{"formula": "gaseous Pt(MeCp)", "case": "name: (methylcyclopentadienyl)platinum", "xc": "ωB97X-D3(BJ)", "center-to-ligand d_min(Pt–C) [Å]": 2.073, "maximum Pt–C distance (central atom to ligand) [Å]": 3.281}
{"formula": "gaseous Pt(MeCp)Me3", "xc": "PBE0-D3(BJ)", "minimum Pt-C distance from the central atom to a ligand [Å]": 2.051, "d_max(Pt-C), center to ligand [Å]": 2.331, "IAO charge on the central Pt [e]": 1.02, "QTAIM charge on the central Pt [e]": 0.53}
{"formula": "gaseous Pt(CO)2(CNMe)⁻", "case": "doublet, anion of: dicarbonyl(methyl isocyanide)platinum", "xc": "ωB97X-D3(BJ)", "center-to-ligand d_min(Pt–C) [Å]": 1.894, "maximum Pt–C distance (central atom to ligand) [Å]": 1.953, "min ∠C-Pt-C [deg]": 118, "maximum bond angle θ(C-Pt-C) [deg]": 124}
{"formula": "gaseous Pt(CO)2(CNMe)⁺", "case": "doublet, cation of: dicarbonyl(methyl isocyanide)platinum", "xc": "ωB97X-D3(BJ)", "center-to-ligand d_min(Pt–C) [Å]": 1.970, "maximum Pt–C distance (central atom to ligand) [Å]": 2.018, "min ∠C-Pt-C [deg]": 98, "maximum bond angle θ(C-Pt-C) [deg]": 164}
{"formula": "gaseous PtMe2(cod)", "case": "cod: 1,5-cyclooctadiene", "xc": "PBE0-D3(BJ)", "minimum Pt-C distance from the central atom to a ligand [Å]": 2.052, "d_max(Pt-C), center to ligand [Å]": 2.224, "IAO charge on the central Pt [e]": 0.76, "QTAIM charge on the central Pt [e]": 0.41}